| compound | symmetry | case | method | remark | result |
|---|---|---|---|---|---|
| TaWV2S8 (tantalum tungsten vanadium sulfide) | No. 25 | (010)-plane biaxial strain: +1.6% | r²SCAN+D3(BJ) | - | a-axis length 3.267 Å; unit cell dimension b 12.08 Å; c 5.664 Å; D_calc 5.370 g cm⁻³; nearest-neighbor distance averaged over all atoms 2.399 Å; shortest V nearest-neighbour distance 2.373 Å |
| In4SeS3 | No. 8 | (100) biaxial strain, ε∥ = +1%, ε⊥ = 0 | r²SCAN50 | - | calculated band gap Eg 3.51 eV |
| HfZr2TiO8 (hafnium zirconium titanium oxide) | No. 121 | (001) biaxial strain, ε∥ = +2%, ε⊥ = 0 | r²SCAN | - | E_strain 15.47 meV/atom; mean in-plane stress (negative in compression) 10.79 GPa |
| K2CdThTeS3 | Pm | - | PET-MAD-S 1.6+D3(BJ) (machine-learned potential) | - | volume per atom 28.7 Å³/atom |
| Pb3SnO6 | R-3 | -1% uniaxial strain along [11-20] | PBEsol | - | volume per atom 14.4 Å³/atom |
| dihafnium sulfide (Hf2S) | No. 194 | (10-10) biaxial strain, ε∥ = +2.4%, ε⊥ = 0 | r²SCAN | - | calculated band gap Eg 0.00 eV |
| Ag2KSbSe4 | No. 121 | (100)-plane biaxial strain: +1% | MACE-MPA-0 (machine-learned potential) | - | E_strain -0.377 meV/atom; mean in-plane stress (negative in compression) 0.149 GPa |
| Ti2NbGe6 (titanium niobium germanide) | No. 21 | - | HSE06 | - | volume per atom 15.7 Å³/atom |
| intermetallic SrYGa2 | No. 38 | - | PBEsol | - | volume per atom 26.4 Å³/atom |
| As2ZrO5 | No. 36 | - | r²SCAN | without LO-TO splitting | top zone-centre optical mode 806 1/cm |
| intermetallic Y3Ru2Ni | No. 123 | - | HSE06 | - | electronic density of states near the Fermi level (within about 0.2 eV) 0.275 states/eV per atom |
| Sc2TeS | No. 160 | (11-20) biaxial strain, ε∥ = +2%, ε⊥ = 0 | r²SCAN | without LO-TO splitting | top zone-centre optical mode 313 1/cm |